DFT results

Q: What does optB88-vdW//r2SCAN+rVV10 give for the reaction Ru(PhEt)(Et-chd) → Ru(PhEt)* + Et-chd (with further changes of bonds; Ru(PhEt)(Et-chd) = (1-ethyl-1,4-cyclohexadiene)(ethylbenzene)ruthenium) on TiN(111) surface with a full O monolayer at bulk-continuation N sites, one in three O present as O-H (0.93 nm² cell) (remark: r2SCAN+rVV10 missed its lab check on barriers; crowded by its periodic images; from a constrained structure, not a true saddle)?
A: The reaction barrier from the adsorbed state is 1.30 eV.

Task: estimate the r2SCAN+rVV10 result for the reaction Ru(tmm)(CO)3 → Ru(CO)3* + tmm* (Ru(tmm)(CO)3 = tricarbonyl(trimethylenemethane)ruthenium) on H/Ru(0001) (θ = 1 ML, fcc hollows) (1.01 nm² cell) (remark: this method missed its lab check on barriers; the saddle may be that of another motion).
Answer: reaction barrier from the adsorbed state 1.60 eV and transition-state energy relative to the separated reactants 1.07 eV